Computed values

| compound | system | functional | remark | result |
|---|---|---|---|---|
| (0001) face of beta-Si₃N₄ carrying 6.0 NH₂ sites and 6.0 NH sites per nm² | band of the symmetric N-H stretch of NH2 bonded to Hf (2 modes per cell) at the reacting site after the step N-Hf(NH2)(NMe2)2* + NH3 → N-Hf(NH2)2(NMe2)* + HNMe2 (earlier: Hf(NMe2)4 binds at N-H and loses NMe2 as HNMe2, then NH3 replaces the grafted group's NMe2 with NH2, releasing HNMe2), in-plane cell area of 1.5 nm² | rev-vdW-DF2 | not checked against measurements; the product may have lower forms | IR intensity per cell with the field normal to the surface 1.0 km/mol |
| amorphous HfO2 with 6.7 OH per nm² | band of the bend of OH bonded to two Hf (the 3rd highest in wavenumber of 6 such; 3 modes per cell), 1.2 nm² cell | GGA-PBEsol | not checked against measurements; one small patch, and a learned potential made the glass; rough, from few k-points | IR intensity per cell summed over both in-plane directions 250 km/mol |
| Si(111), with one OH on each top Si atom | band of the O-H stretch of OH bonded to Si (one mode per cell) at the reacting site after the step O-H* + MoO2Cl2 → O-MoO2Cl* + HCl, 1.2 nm² cell | rev-vdW-DF2 | not checked against measurements; an idealized termination; the product may have lower forms | IR intensity per cell with the field normal to the surface 10 km/mol |
| GaN(101̄0) (bare) | band of the symmetric N-C stretch of CH3 bonded to N (mixed with the rock of CH3 bonded to N; one mode per cell) at the reacting site after the step SiMe3(NMe2) → SiMe3* + NMe2*, in-plane cell area of 1.0 nm² | rev-vdW-DF2 | not checked against measurements; the product may have lower forms | IR intensity per cell with the field normal to the surface 12 km/mol |